DFT results

r2SCAN run on BaNb2O4 (Pbcn) finished: formation energy per atom = -2.83 eV per atom